DFT results

| compound | symmetry | case | method | result | experimental value |
|---|---|---|---|---|---|
| orthorhombic vanadium monohydride | Cccm, No. 66 | - | DFT-r2SCAN | ρ 5.18 g cm⁻³; energy of cohesion 3.78 eV/atom; Fermi-level density of states 0.086 per eV per atom | VH (phase not stated): density = 5.4 g/cm³ |
| hexagonal Al2Te2S | P6_1, No. 169 | - | r2SCAN+rVV10 | computed band gap E_g 1.74 eV | - |
| triclinic Mn3FeV2F12 | P-1, No. 2 | - | r2SCAN+U | net magnetic moment μ 0.06 Bohr magnetons per atom | - |
| orthorhombic CaTiNb2N5 | Cmcm, No. 63 | - | DFT-r2SCAN | volume per atom 11.4 Å^3/atom | - |
| monoclinic magnesium aluminate | C2/m, No. 12 | - | DFT-r2SCAN | electronic part of the relative permittivity at the r²SCAN level 2.60 | MgAl2O4 (Fd-3m): electronic permittivity = 3 (square of refractive index) |
| Pr2PtGeRu2O12 | P312 | - | r2SCAN+rVV10 | energy gain ΔE of the spin-spiral (SS) state vs. the lowest collinear state 0.2 meV per magnetic atom | - |
| La4YTi4N10 | I4/mmm | - | DFT-r2SCAN | ρ 6.03 g cm⁻³; formation energy with respect to competing phases 26 meV/atom; energy of cohesion 6.27 eV/atom; Fermi-level density of states 0.22 per eV per atom | - |
| monoclinic TaMoO | P2_1, No. 4 | - | DFT-r2SCAN | heat of formation -1.42 eV/atom | - |
| monoclinic TiInC | P2_1/m, No. 11 | - | DFT-r2SCAN | ρ 6.21 g cm⁻³; energy of cohesion 5.53 eV/atom; Fermi-level density of states 0.23 per eV per atom | - |
| calcite-type VBO3 | R-3c | double counting: following, bands: r2scan, kelvin: 600 | r2SCAN+DMFT at 600 K, paramagnetic | largest screened local moment along one axis from paramagnetic DMFT 1.98 Bohr magnetons; largest DMFT instantaneous on-site magnetic moment (z component) 2.15 Bohr magnetons | - |
| Ti20CrAl11 | P4/mmm | - | DFT-r2SCAN | net magnetic moment μ 0.00 Bohr magnetons per atom | - |
| CsCeCl3 | Pnma | - | r2SCAN+U | net magnetic moment μ 0.40 Bohr magnetons per atom | - |